{"compound": "LaBiAl₂O₆", "space_group": "R32", "method": "PET-OMat-S (machine-learned potential)", "remark": "without LO-TO splitting", "highest zone-center phonon [cm⁻¹]": 711}
{"compound": "InCu₇O₄", "space_group": "C2/m", "system": "-1% uniaxial strain parallel to [001]", "method": "LDA", "hole mass (harmonic mean over directions) [m_e]": 1.409}
{"compound": "Nb", "space_group": "Fm-3m", "experiment": "Nb (cubic, Im-3m): density = 8.57 g/cm³ (298 K)", "method": "PBEsol", "density [g/cm³]": 8.549, "mean distance to the nearest neighbour [Å]": 2.944, "lattice constant a [Å]": 4.164, "mean distance from the Nb site to its 12 nearest neighbours [Å]": 2.944}
{"compound": "BaCaSi4", "space_group": "P-3m1", "method": "PET-OMat-S (machine-learned potential)", "shear modulus (Hill average) [GPa]": 33.67, "Young's modulus (Hill average) [GPa]": 83.32, "elastic constant C11 [GPa]": 111.8, "elastic constant C12 [GPa]": 43.10, "elastic constant C13 [GPa]": 29.63, "elastic constant C33 [GPa]": 67.32}
{"compound": "SnSrHfTiO₆", "space_group": "Pmm2", "method": "LDA+U", "calculated smallest direct gap [eV]": 2.913}
{"compound": "Cs2SiF6", "space_group": "Fm-3m", "system": "on the lattice of Rb2SiF6", "method": "HSE06@PBE", "calculated smallest direct gap [eV]": 9.836}
{"compound": "tetragonal rutile SnO₂", "system": "ε_biax = +1.2% in the (001) plane", "experiment": "unstrained SnO2 (tetragonal, P42/mnm): band gap = 3.6 eV", "method": "LAK", "calculated smallest direct gap [eV]": 1.798}
{"compound": "Nb2CN", "space_group": "R-3m", "system": "+0.8% uniaxial strain along [0001]", "method": "PBE", "volume [Å³ per atom]": 11.2}
{"compound": "HfZr3C3N", "space_group": "R3m", "system": "-0.8% biaxial strain in the (11-20) plane", "method": "PBEsol", "lattice constant a [Å]": 3.259, "lattice constant c [Å]": 31.78, "density [g/cm³]": 8.504, "mean distance to the nearest neighbour [Å]": 2.272, "shortest distance from N to its first shell of neighbours [Å]": 2.288, "longest distance from N to its first shell of neighbours [Å]": 2.337}
{"compound": "Ga₃B₃N₅As", "space_group": "Cm", "system": "+0.8% uniaxial strain parallel to [100]", "method": "PBEsol", "remark": "doubtful", "hole mass (harmonic mean over directions) [m_e]": 0.390}
{"compound": "Zn₂Sn₂P₃As", "space_group": "C2", "system": "ε_biax = -1% in the (010) plane", "method": "PET-MAD-S 1.6 (machine-learned potential)", "volume [Å³ per atom]": 23.1}
{"compound": "hexagonal WN", "space_group": "P-6m2", "method": "revPBE", "density of states within about 0.2 eV of the Fermi level [states/eV per atom]": 0.480, "mean Fermi velocity [10⁵ m/s]": 7.457}